Computed values

hybrid DFT (HSE06) predicts that V_O+NH near the interface of amorphous SiO$_2$ on amorphous InGaZnO$_4$ (3.3 Å into the a-InGaZnO$_4$ from interface 1) (remark: one site in one model; the passivant doesn't stay bonded at the defect) has a total spin magnetization in charge state +3 of 1 μ_B and a largest Hirshfeld atomic magnetic moment, on N, in charge state +3 of 0.63 μ_B.
HSE06-D3(BJ) on r²SCAN+rVV10 geometries gives one F atom on free-standing pristine monolayer 1H-WS2 (where it lands) a net magnetic moment of 1 μ_B and a calculated HOMO–LUMO gap at the Γ point in a periodic sheet of 81 atoms of 1.43 eV.
hybrid DFT (HSE06) gives an O-vacancy complex with 2 N in place of 2 neighboring O, near the interface between amorphous HfO$_2$ and the amorphous In$_2$O$_3$ beneath it (5.4 Å into the a-HfO$_2$ from interface 1) (remark: one site in one model) a total spin magnetization in charge state +3 of 1 μ_B and a largest Hirshfeld atomic magnetic moment, on N, in charge state +3 of 0.46 μ_B.
hybrid DFT (HSE06) gives C substituting for Si close to the interface between SiO$_2$ and 4H-SiC(1$\bar{1}$00) (1.1 Å into the 4H-SiC from interface 1, at a site bonded to 3 C + 1 O) (remark: one site in one model) a total spin magnetization in charge state -1 of 1 μ_B, a d$_{min}$ of the C atom (bond to C, q = -1) of 1.567 Å, an IAO charge on the carbon atom (q = -1) of 0.02 e and a largest Hirshfeld atomic magnetic moment, on C, in charge state -1 of 0.47 μ_B.
hybrid DFT (HSE06) gives vanadium on Hf's site beside a vacancy of S in free-standing monolayer 1T-HfS2 (remark: such sites, shapes and spins missed their lab check) a total spin moment, charge state +2 of 1 μ_B, a V–S bond length to the nearest neighbor (q = +2) of 2.14 Å, a Bader charge of the V atom in charge state +2 of 1.64 e, a total spin moment, charge state +1 of 2 μ_B, a V–S bond length to the nearest neighbor (q = +1) of 2.31 Å and a Bader charge of the V atom in charge state +1 of 1.57 e.
hybrid DFT (HSE06) predicts that Zn on Al's site near the interface of amorphous Al2O3 on amorphous InGaZn4O7 (0.9 Å into the amorphous Al2O3 from interface 1, at a site bonded to 4 O) (remark: one site in one model) has a total spin magnetization in charge state 0 of 1 μ_B, a length of the shortest bond formed by the Zn atom, with O, charge state 0 of 1.9 Å, an IAO charge on the zinc atom (q = 0) of 1.52 e and a largest Hirshfeld atomic magnetic moment, on O, in charge state 0 of 0.86 μ_B.
hybrid DFT (HSE06) gives a vacancy of S in free-standing monolayer WS2 (2H) under 2% biaxial compression (remark: such sites, shapes and spins missed their lab check) a total spin moment, charge state 0 of 0.0 μ_B and a total spin moment, charge state -1 of 1 μ_B.
rev-vdW-DF2 on r²SCAN+rVV10 geometries gives one F atom on free-standing monolayer h-BN with a four-atom hole (one N and its three neighbours) whose 6 rim atoms are replaced by O (at the transition state for permeation) a net magnetic moment of 1 μ_B.
hybrid DFT (HSE06) gives an O-vacancy defect near the SiO$_2$/Si(001) interface, structure 3 (distance to interface 1 = 2.7 Å, in a-SiO$_2$, Si coordination number 2) (remark: one site in one model) a total spin magnetization in charge state 0 of 0.00 μ_B and a d$_{min}$(Si–Si) across the vacancy, q = 0 of 2.40 Å.
hybrid DFT (HSE06) gives interstitial H near the interface of amorphous Al2O3 on β-Ga2O3(-201) (within amorphous Al$_2$O$_3$, 5.3 Å off interface 1, attached to 1 O in charge state q = +1, to 2 Al in charge state q = -1) (remark: one site in one model) a total spin magnetization in charge state +1 of 0.00 μ_B, a length of the shortest bond formed by the H atom, with O, charge state +1 of 0.990 Å and an IAO charge on the hydrogen atom (q = +1) of 0.40 e.
hybrid DFT (HSE06) predicts that a Ga vacancy near the interface of Al2O3 on GaN(0001) (3.4 Å into the GaN from interface 1 (Ga-face (0001) GaN against Al$_2$O$_3$), site bonded to 4 N) (remark: one site in one model) has a total spin magnetization in charge state 0 of 3 μ_B, a d$_{min}$(N–N) across the vacancy, q = 0 of 3.45 Å and a largest Hirshfeld atomic magnetic moment, on N, in charge state 0 of 0.74 μ_B.
r²SCAN+rVV10 predicts that Ir single atom on pristine 1T-phase SnS$_2$ monolayer, free-standing (at its adsorption site) has a total spin magnetic moment of 1 μ_B.
hybrid DFT (HSE06) gives W on Mo's site beside O on S's site in free-standing monolayer 2H-MoS2 (remark: such sites, shapes and spins missed their lab check) a total spin moment, charge state 0 of 0.0 μ_B, a W–O bond length to the nearest neighbor (q = 0) of 2.02 Å, a Bader charge of the W atom in charge state 0 of 1.68 e, an O–W bond length to the nearest neighbor (q = 0) of 2.02 Å and a Bader charge of the O atom in charge state 0 of -1.10 e.
hybrid DFT (HSE06) predicts that an O vacancy near the interface of a SiO$_2$ layer on top of Si$_3$N$_4$ (distance to interface 2 = 1.4 Å, in a-SiO$_2$, Si coordination number 2) (remark: one site in one model) has a total spin magnetization in charge state +1 of 1 μ_B, a d$_{min}$(Si–Si) across the vacancy, q = +1 of 3.85 Å and a largest Hirshfeld atomic magnetic moment, on Si, in charge state +1 of 0.64 μ_B.
hybrid DFT (HSE06) predicts that an O vacancy near the interface of amorphous Al2O3 on amorphous In3GaZn2O8 (3.3 Å into the amorphous Al2O3 from interface 1, at a site bonded to 4 Al) (remark: one site in one model) has a total spin magnetization in charge state 0 of 0.00 μ_B and a d$_{min}$(Al–Al) across the vacancy, q = 0 of 2.69 Å.
hybrid DFT (HSE06) gives Se on N's site in free-standing monolayer h-BN (remark: such sites, shapes and spins missed their lab check) a total spin moment, charge state -1 of 0.0 μ_B, a Se–B bond length to the nearest neighbor (q = -1) of 1.99 Å and a Bader charge of the Se atom in charge state -1 of -0.78 e.
hybrid DFT (HSE06) gives an O vacancy near the SiO$_2$/Si$_{0.75}$Ge$_{0.25}$(001) interface, with Si$_{0.75}$Ge$_{0.25}$ strained to Si (distance to interface 1 = 2.7 Å, in a-SiO$_2$, Si coordination number 2) (remark: one site in one model) a total spin magnetization in charge state +2 of 0.00 μ_B and a d$_{min}$(Si–Si) across the vacancy, q = +2 of 5.04 Å.
hybrid DFT (HSE06) predicts that C substituting for O, with F added, near the a-Al$_2$O$_3$/a-InGaZnO$_4$ interface (1.2 Å into the a-InGaZnO$_4$ from interface 1) (remark: one site in one model) has a total spin magnetization in charge state +2 of 1 μ_B and a largest Hirshfeld atomic magnetic moment, on C, in charge state +2 of 0.43 μ_B.
hybrid DFT (HSE06) predicts that O2 on Se's site in free-standing monolayer 1T-HfSe2 (remark: the same atoms are lower as another defect; a carrier spreads over the cell; such sites, shapes and spins missed their lab check) has a total spin moment, charge state -1 of 1 μ_B.
hybrid DFT (HSE06) predicts that free-standing InSe monolayer with an Cl adatom (remark: such sites, shapes and spins missed their lab check) has a total spin moment, charge state +1 of 0.0 μ_B, a Cl–In bond length to the nearest neighbor (q = +1) of 2.34 Å, a Bader charge of the Cl atom in charge state +1 of -0.59 e, a total spin moment, charge state 0 of 1 μ_B, a Cl–In bond length to the nearest neighbor (q = 0) of 2.34 Å and a Cl height above the top atomic layer in charge state 0 of 2.75 Å.
hybrid DFT (HSE06) gives Pd_Se point defect in a free-standing Cairo-pentagonal PdSe$_2$ monolayer (remark: such sites, shapes and spins missed their lab check) a total spin moment, charge state 0 of 0.0 μ_B and a total spin moment, charge state -1 of 1 μ_B.
hybrid DFT (HSE06) gives V_O near the SiO$_2$/GaN interface on the polar faces of GaN (4.4 Å into amorphous SiO$_2$ from interface 1 (Ga face, (0001), of GaN), site bonded to 2 Si) (remark: one site in one model) a total spin magnetization in charge state 0 of 0.00 μ_B and a d$_{min}$(Si–Si) across the vacancy, q = 0 of 2.43 Å.
hybrid DFT (HSE06) predicts that a near-interface O vacancy with 2 incorporated H atoms in an amorphous Al$_2$O$_3$/bixbyite In$_2$O$_3$(001) stack (at a depth of 0.0 Å from interface 1 in bixbyite In$_2$O$_3$) (remark: one site in one model; the passivant doesn't stay bonded at the defect; its depth differs with its charge) has a total spin magnetization in charge state +3 of 1 μ_B and a largest Hirshfeld atomic magnetic moment, on Al, in charge state +3 of 0.24 μ_B.
hybrid DFT (HSE06) gives isolated Hf adatom on an unsupported 1T-SnS$_2$ monolayer (remark: the same atoms are lower as another defect; such sites, shapes and spins missed their lab check) a total spin moment, charge state -1 of 1 μ_B, a Hf–S bond length to the nearest neighbor (q = -1) of 2.43 Å, a Hf height above the top atomic layer in charge state -1 of 0.09 Å, a Bader charge of the Hf atom in charge state -1 of 1.87 e, a total spin moment, charge state -2 of 0.0 μ_B and a Hf–S bond length to the nearest neighbor (q = -2) of 2.40 Å.